Calculated properties

Crystal	Symmetry	Case	Method	Remark	²⁵Mg Fermi contact term a_iso [MHz]	²⁵Mg axial hyperfine parameter b (A∥ = a + 2b) [MHz]
alpha-aluminum oxide	R-3c, no. 167	Hf_Al–Mg_Al center, charge +1, spin 1/2, about C1 symmetry, nucleus: Mg with 6 O at 1.89 to 2.36 Å, part of the defect, 2.36 Å from the atom with the most spin	PBEsol on HSE06 geometries	the isotropic part lacks core polarization	1.08	-0.30
cubic boron nitride (BN)	F-43m, no. 216	C_B–Mg_B center, charge +1, spin 1/2, about Cs symmetry, nucleus: Mg with 4 N at 1.83 to 1.85 Å, part of the defect, 1.85 Å from the atom with the most spin	r2SCAN on HSE06 geometries	the isotropic part lacks core polarization	4.67	-2.92
4H-silicon carbide	-	Mg_Si–Mg_Si center, 4H polytype, charge +1, spin 5/2, on the hexagonal site of Si and the quasi-cubic site of Si, about Cs symmetry, nucleus: Mg with 4 C at 2.08 to 2.13 Å, part of the defect, 2.08 Å from the atom with the most spin, mean of 2 alike	r2SCAN on HSE06 geometries	the isotropic part lacks core polarization	2.95	0.42
B1 magnesium oxide	-	Ga_Mg defect, charge 0, spin 1/2, about Oh symmetry, nucleus: Mg with 6 O at 2.10 to 2.11 Å, 2.99 Å from the atom with the most spin, mean of 12 alike	HSE	this charge is never the stable one; the isotropic part lacks core polarization	-0.86	-0.09